At the DFT (PBEsol) level, Cu3Au-type PdCu3 shows a density of states within about 0.2 eV of the Fermi energy of 0.382 states/eV per atom and an average Fermi velocity of 6.179 10⁵ m/s.

At the MACE-MPA-0 (machine-learned potential) level, MgLu2Ta [Fm-3m, no. 225] (remark: doubtful: the cell is unstable against strain in DFT) shows a Hill-averaged shear modulus GH of 20.37 GPa, a Young's modulus (Voigt–Reuss–Hill average) of 54.74 GPa, a C11 of 66.06 GPa, a C12 of 54.58 GPa, a C44 of 44.06 GPa and an isotropic Poisson ratio (VRH) of 0.344.

According to r2SCAN meta-GGA, Ni4Hg3Si3 [Pm] has a density of states within about 0.2 eV of the Fermi energy of 0.272 states/eV per atom.

At the r2SCAN meta-GGA level, FeB-type HfSi [Pnma] (-2% uniaxial strain along [100]) shows a distance from hafnium to the furthest atom in its first coordination sphere of 2.842 Å and a strain averaged over the two transverse directions of 0.590 %.